1. AlN(0001), with NH2 on three in four of the top Al atoms and NH3 on the rest, F atom (bonded to Al of the surface; accepting an H bond from F, accepting 2 H bonds from N) of reacted F2 (split into HF (with H from the slab, with no bond to the surface) and F (on Al)), coverage 1.00 per nm²: PBEsol ΔSCF on r2SCAN+rVV10 geometries (remark: not checked against measurements; the slab has an unscreened polarization field; other products may be lower) ΔEB(F 1s) relative to F-bound F in F2 gas -7.23 eV
2. (0001) face of low quartz (α-SiO2), terminated by geminal silanols at 9.7 per nm², F atom (bonded to O of the surface; accepting an H bond from O) of reacted F2 (split into FHO (with OH from the slab, with no bond to the surface) and F (on Si)), coverage 0.70 × 10¹⁴ cm⁻²: HSE06 ΔSCF on r2SCAN+rVV10 geometries (remark: not checked against measurements; other products may be lower; less sure, as electrons probably drifted into a level that the hole pulls down) ΔEB(F 1s) relative to F-bound F in F2 gas -3.61 eV
3. amorphous Al2O3 with 7.2 OH per nm², F atom (bonded to Xe, and to Al of the surface) of intact adsorbed XeF2, coverage 0.90 per nm²: PBEsol ΔSCF on r2SCAN+rVV10 geometries (remark: not checked against measurements; one small patch, and a learned potential made the glass; the surface is metastable, as it has a lower form; at best metastable, as a reacted form is lower; less sure, as electrons probably drifted into a level that the hole pulls down) F 1s core-level shift with respect to Xe-bound F in gaseous XeF2 -0.53 eV
4. (2×2)-O_hcp/Ru(0001) at θ_O = 0.25, F atom (in F3S, which has no bond to the surface; bonded to S; one of 3 alike) of reacted SF6 (split into F3S (with no bond to the surface) and 3 × F (on Ru)), coverage 0.99 × 10¹⁴ cm⁻²: RPBE ΔSCF on r2SCAN+rVV10 geometries (remark: not checked against measurements; other products may be lower; a charge-transfer final state, so the main line may lie higher) F 1s core-level shift (CLS) from F bound to S in gas-phase SF6 after conversion to the vacuum scale by adding the adsorbate-free surface's work function -2.66 eV
5. H/Si(111) (1 ML, one H on each top Si), F atom (in HF, which has no bond to the surface; bonded to H; donating an H bond to F) of reacted XeF2 (split into Xe (with no bond to the surface), F (on Si) and HF (with H from the slab, with no bond to the surface)), coverage 0.87 × 10¹⁴ cm⁻²: HSE06 ΔSCF on r2SCAN+rVV10 geometries (remark: not checked against measurements; other products may be lower) F 1s core-level shift with respect to Xe-bound F in gaseous XeF2 -0.03 eV
6. pristine monoclinic HfO2(-111), F atom (bonded to Hf of the surface) of reacted XeF2 (split into Xe (on Hf) and 2 × F (on Hf)), coverage 0.76 × 10¹⁴ cm⁻²: PBEsol ΔSCF on r2SCAN+rVV10 geometries (remark: not checked against measurements; other products may be lower) F 1s core-level shift with respect to Xe-bound F in gaseous XeF2 -2.47 eV
7. 0.5 ML O(3-fold hollow)/Mo(110)-(2×1), F atom (bonded to B, and to Mo of the surface) of intact adsorbed BF3, coverage 0.89 × 10¹⁴ cm⁻²: r2SCAN ΔSCF on r2SCAN+rVV10 geometries (remark: not checked against measurements) F 1s core-level shift (CLS) from F bound to B in gas-phase BF3 after conversion to the vacuum scale by adding the adsorbate-free surface's work function -4.24 eV, initial-state contribution to the F 1s core-level shift relative to F bonded to B in gas-phase BF3, with the work function of the adsorbate-free surface added -0.52 eV, final-state contribution to the F 1s core-level shift relative to F bonded to B in gas-phase BF3, with the work function of the adsorbate-free surface added -3.72 eV
8. clean TiN(100) slab, F atom (in F5Mo; bonded to Mo) of the adsorbed product of the step MoF6 → MoF5* + F*, coverage 0.86 × 10¹⁴ cm⁻²: RPBE ΔSCF on r2SCAN+rVV10 geometries (remark: not checked against measurements; the program warned about the relaxation's electronic state; may be in another magnetic state; the product may have lower forms) F 1s core-level shift (CLS) from F bound to Mo in gas-phase MoF6 after conversion to the vacuum scale by adding the adsorbate-free surface's work function -7.19 eV